DFT results

* Au2CuAl (P4/mmm): r2SCAN reflectance dip wavelength 480 nm, dip reflectivity R_dip 53 %